DFT results

Crystal	Symmetry	System	Theory	Result
hexagonal Ca6NiBi2	P-62m	-	r2SCAN+rVV10	net spin moment 0.00 Bohr magnetons per atom
orthorhombic La2Co2GaC	Immm	-	r²SCAN	unsigned quadrupole coupling constant (QCC) of Co 37.8 MHz; position of the highest-frequency peak in the cobalt NQR spectrum 7.35 MHz; zz component of the Ga electric-field-gradient tensor in its principal axis system -11.3 ×10²¹ V/m²; EFG asymmetry (Ga) 0.45; unsigned quadrupole coupling constant (QCC) of Ga 46.7 MHz; position of the highest-frequency peak in the gallium NQR spectrum 24.1 MHz
tetragonal RhIr2Ga3	P4/mmm	-	r²SCAN	ε_2^inter(3 eV) 13; ε_2^inter(5 eV) 6.0
rhombohedral Zr3TiN4	R-3m	-	r²SCAN	lightness (L*) 94; CIELAB a* -3; CIELAB yellow-blue coordinate b* 17; CIELAB chroma C* 17
tetragonal Ni4S	P-421c	-	r²SCAN	avg. Bader charge (Ni) 0.17 e; avg. Bader charge (S) -0.69 e
monoclinic La3Ag2Sn4	C2/m	-	r²SCAN	reflectance at 450 nm 44 %; reflectance at 550 nm 48 %; reflectance at 633 nm 52 %; reflectance at 650 nm 52 %
tetragonal SrAg2Sb2	I4/mmm	-	r2SCAN+rVV10	mean Bader atomic volume of strontium 21.0 Å3; mean Bader atomic volume of silver 22.4 Å3; mean Bader atomic volume of antimony 32.3 Å3
monoclinic K2NHS2O7	P21/c	-	r²SCAN	distance to the convex hull 170 meV per atom; atomisation energy per atom 4.09 eV/atom; mass density 2.30 g cm⁻³
Sc2MgAl5	Amm2	-	r²SCAN	avg. Bader charge (Sc) 1.28 e; avg. Bader charge (Mg) 1.46 e; avg. Bader charge (Al) -0.80 e
orthorhombic Ba3TaAs4	Pnma	-	r2SCAN+rVV10	mean Bader atomic volume of barium 28.7 Å3; mean Bader atomic volume of tantalum 18.7 Å3; mean Bader atomic volume of arsenic 36.2 Å3
orthorhombic La2OSe2	Ibam	-	r2SCAN + SOC	SOC-induced valence-band spin splitting 0.00 meV; linear-in-k valence-band spin-splitting parameter 0.00 eV Å; spin-orbit-induced spin splitting in the conduction band 0.00 meV; spin-splitting coefficient α for conduction electrons 0.00 eV Å
hexagonal K3ScSi2O7	P63/mmc	-	r²SCAN	modulus of rigidity (G) 59.3 GPa; elastic modulus (E) 149 GPa; Poisson's ratio σ 0.26; mass density 2.93 g cm⁻³; bulk modulus (K) 102 GPa; A^U 0.27
orthorhombic SrIrGa2	Cmcm	-	r²SCAN	Sr 4d PDOS at E_F (states/eV/Sr atom) 0.36; Ir 5d PDOS at E_F (states/eV/Ir atom) 0.49; Ga 4s PDOS at E_F (states/eV/Ga atom) 0.057; Ga 4p PDOS at E_F (states/eV/Ga atom) 0.41
monoclinic V2SiTe4	P21/c	-	r2SCAN+rVV10	in-plane m_e* 1.8 m_0; electron DOS mass m_de 4.0 m_0; conduction-band effective DOS at 300 K 2e+20 cm⁻³; energy separation to the next conduction band of the same spin 0.00 eV; energy distance to the bottom of the conduction band of opposite spin 0.01 eV; m_h 2.4 m_0
tetragonal TiVMo4	P4/mmm	-	r²SCAN	Re(ε) at 633 nm -0.75; Im(ε) at 633 nm 28
tetragonal V4Ru5In	P4/mmm	-	r²SCAN	V–Ru nearest-neighbor distance 2.50 Å; Ru–In nearest-neighbor distance 2.88 Å
orthorhombic Sr2ZnIn2	Amm2	-	r²SCAN	formation enthalpy -0.42 eV/atom
orthorhombic vanadium(V) fluoride	P212121	-	r2SCAN+rVV10	zz component of the V electric-field-gradient tensor in its principal axis system -8.20 ×10²¹ V/m²; EFG asymmetry (V) 0.29; unsigned quadrupole coupling constant (QCC) of V 10.3 MHz; position of the highest-frequency peak in the vanadium NQR spectrum 2.19 MHz
tetragonal La2NiRh3Sb4	P-4m2	-	r²SCAN	free-carrier plasma frequency 3.75 eV; √⟨v_F²⟩ 4.29 ×10⁵ m/s; product of resistivity and mean free path 15.8 ×10⁻¹⁶ Ω m²; minimum plasma frequency 2.72 eV; largest intraband plasma frequency 4.17 eV; ρ_0λ along the best axis 13.1 ×10⁻¹⁶ Ω m²
Y3Mg3CuZn2	P-62m	-	r²SCAN	incompressibility 61 GPa
monoclinic Cs3AsCl6	P21/c	-	r2SCAN+rVV10	electron DOS mass m_de 4.2 m_0; conduction-band effective DOS at 300 K 2.2e+20 cm⁻³; CB1–CB2 separation 0.00 eV; m_h 2.1 m_0; effective hole mass for density of states calculations 3.0 m_0; N_V (300 K) 1.3e+20 cm⁻³
monoclinic KNaBa2(BO3)2	C2/m	-	r²SCAN	electron DOS mass m_de 0.67 m_0; conduction-band effective DOS at 300 K 1.4e+19 cm⁻³; CB1–CB2 separation 1.78 eV; m_h 3.8 m_0; effective hole mass for density of states calculations 3.9 m_0; N_V (300 K) 1.9e+20 cm⁻³
monoclinic V2Ru3Ir	P2/m	99Ru Mössbauer spectroscopy	r²SCAN	mean IS (vs. metallic Ru) 0.01 mm/s
monoclinic CrVS3	P21/m	-	r²SCAN	net spin moment 0.00 Bohr magnetons per atom